Computed values

bixbyite In2O3 (Ia-3), Ga on In's site next to a vacancy of In, charge 0, spin 1/2, on the In site with 6 O at a mean 2.19 Å and the In site with 6 O at a mean 2.19 Å, about C1 symmetry, nucleus: In with 6 O at 2.09 to 2.49 Å, 2.49 Å from the atom with the most spin; r2SCAN on HSE06 geometries (remark: the isotropic part lacks core polarization); isotropic ¹¹⁵In hyperfine coupling a: -33.5 MHz; axial ¹¹⁵In hyperfine coupling b (A∥ = a + 2b): 0.40 MHz
InGaZnO4 (IGZO) (P2/m), interstitial O (O_i), Ga and Zn ordered in rows, charge +1, spin 1/2, about Cs symmetry, nucleus: In with 6 O at 2.16 to 2.24 Å, 4.64 Å from the atom with the most spin; r2SCAN on HSE06 geometries (remark: the state is in doubt; the isotropic part lacks core polarization); isotropic ¹¹⁵In hyperfine coupling a: -17.9 MHz; axial ¹¹⁵In hyperfine coupling b (A∥ = a + 2b): 0.19 MHz
Si (silicon), In-C pair (In_Si–C_i), charge 0, spin 1/2, about Cs symmetry, nucleus: In with 5 Si at 2.54 to 3.02 Å, part of the defect, 3.92 Å from the atom with the most spin; r2SCAN on HSE06 geometries (remark: sensitive to the k-mesh; rough, as it's sensitive to the k-mesh; the isotropic part lacks core polarization; in a test radical the isotropic part was over 25% off the all-electron value); isotropic ¹¹⁵In hyperfine coupling a: -3.39 MHz; axial ¹¹⁵In hyperfine coupling b (A∥ = a + 2b): 0.60 MHz